Simulation summary

Compound & Space group & Case & Theory & Remark & Surface energy [J/m²] \\
\hline
Ta8Sn(100) surface & I4/mmm & 4.9 Å thick film & DFT-PBEsol & - & 3.15 \\
Cs2TcBr6(110) surface & Fm-3m & 11.1 Å thick film & r2SCAN+SOC & doubtful: it includes the strain energy of another functional's geometry & 0.12 \\
MgZn2Te3(110) surface & C2221 & 17.7 Å thick film & SevenNet-0 (machine-learned potential) & - & 0.34 \\
MgSc2Au2(100) surface & P4/mbm & 11.5 Å thick film & DFT-PBEsol & - & 1.54 \\
Na3BrI2(001) surface & Immm & 13.3 Å thick film & DFT-r2SCAN & - & 0.21 \\
RuSn4(110) surface & Ccce & 8.2 Å thick film & DFT-PBEsol & - & 0.89 \\
RbGaPH(11-20) surface & P3m1 & 7.9 Å thick film & DFT-PBEsol & - & 0.44 \\
LaZn2GaGe(010) surface & Imm2 & 4.3 Å thick film & DFT (LDA) & doubtful: it includes the strain energy of another functional's geometry & 1.19 \\
Hf2Zn3 & Cmcm & (001) surface, 4.2 Å film & PET-OMAD-S (machine-learned potential) & - & 1.65 \\
YPo(001) surface & Fm-3m & 9.4 Å thick film & DFT-r2SCAN & - & 0.32 \\
Y2Pt2In3(001) surface & C2/m & 13.6 Å thick film & DFT-HSE06 & doubtful: it includes the strain energy of another functional's geometry & 1.09 \\
HgSe(100) surface & Pmmn & 10.8 Å thick film & DFT-HSE06 & doubtful: it includes the strain energy of another functional's geometry & 0.15 \\
LaCoGeN(100) surface & P4/nmm & 9.6 Å thick film & DFT-PBEsol & - & 1.62 \\
In2AlBSb4 & Cm & (010) surface, 10.7 Å film & DFT-HSE06 & doubtful: it includes the strain energy of another functional's geometry & 0.32 \\
CoPdCuSn(11-20) surface & P3m1 & 7.8 Å thick film & MACE-MPA-0 (machine-learned potential) & - & 0.15 \\
Mn2Co4Ga2C(101) surface & I4/mmm & 8.4 Å thick film & DFT-r2SCAN & doubtful & 1.98 \\
BaSrZn2Sn2(11-20) surface & P-3m1 & 6.9 Å thick film & optPBE-vdW & doubtful: it includes the strain energy of another functional's geometry & 0.80 \\
K2Li3Br5 & C2/m & (010) surface, 8.4 Å film & SCAN+rVV10 & doubtful: it includes the strain energy of another functional's geometry & 0.29 \\
TaMoN & R3m & (11-20) surface, 4.4 Å film & DFT-r2SCAN & - & 2.70 \\
CaLaZnIn & F-43m & (110) surface, 8.0 Å film & DFT-HSE06 & doubtful: it includes the strain energy of another functional's geometry & 0.78 \\
Ni3Ti-type TiPt3(0001) surface & - & 15.7 Å thick film & vdW-DF3-opt1 & doubtful: it includes the strain energy of another functional's geometry & 2.17 \\
Ta4Mo(100) surface & I4/m & 10.9 Å thick film & PET-OMAD-S (machine-learned potential) & - & 3.10 \\
V8Mo(100) surface & I4/mmm & 4.5 Å thick film & DFT-r2SCAN & - & 2.75 \\
Ca4Mg(001) surface & I4/m & 10.0 Å thick film & MEAM (force field) & - & 0.55 \\
Ca3Pd2As4(110) surface & C2/m & 8.1 Å thick film & DFT-HSE06 & doubtful: it includes the strain energy of another functional's geometry & 0.74 \\
Cd2Hg3S2Te3(11-20) surface & R3m & 4.4 Å thick film & DFT-HSE06 & doubtful: it includes the strain energy of another functional's geometry & 0.10 \\
HfZrTa2Si2(100) surface & I4mm & 5.7 Å thick film & DFT-r2SCAN & - & 2.58 \\
Ba2PtSi(010) surface & Amm2 & 10.1 Å thick film & DFT-PBEsol & - & 0.66 \\
SnBiSe3 & P21/m & (010) surface, 6.0 Å film & r2SCAN+D3(BJ)+SOC & doubtful: it includes the strain energy of another functional's geometry & 0.47 \\
MgSc4PdCu2(11-20) surface & R-3m & 7.0 Å thick film & r2SCAN+D3(BJ) & doubtful: it includes the strain energy of another functional's geometry & 1.54 \\
In2Ga3P4As & Cm & (010) surface, 8.0 Å film & DFT (LDA) & doubtful: it includes the strain energy of another functional's geometry & 0.80 \\
Ti3VCN3(11-20) surface & R3m & 5.9 Å thick film & r2SCAN+D3(BJ) & doubtful: it includes the strain energy of another functional's geometry & 3.50 \\